{"compound": "gas-phase dissociative electron attachment e⁻ + Hf(NMe2)2(OEt) → Hf(NMe2)2 + OEt⁻", "method": "r²SCAN-D4//ωB97X-D3(BJ)", "remark": "not checked against measurements", "thermochemical threshold energy at 0 K [eV]": 3.62}
{"compound": "gas-phase dissociative electron attachment e⁻ + SiCl3(Me-amd) → SiCl3 + Me-amd⁻", "system": "Me-amd: N,N'-dimethylacetamidinato", "method": "r²SCAN-D4//ωB97X-D3(BJ)", "remark": "not checked against measurements", "thermochemical threshold energy at 0 K [eV]": 2.41}
{"compound": "gas-phase dissociative ionization e⁻ + InMe2(OAc) → InMe(OAc) + CH3⁺ + 2 e⁻", "method": "B2GP-PLYP-D3(BJ)//ωB97X-D3(BJ)", "remark": "not checked against measurements", "thermochemical threshold energy at 0 K [eV]": 12.49}
{"compound": "gas-phase dissociative ionization e⁻ + Htfac → CF3C(OH)CHCO⁺ + CH3 + 2 e⁻", "system": "parent molecule: trifluoroacetylacetone (enol)", "method": "PBE0-D3(BJ)//ωB97X-D3(BJ)", "thermochemical threshold energy at 0 K [eV]": 10.74}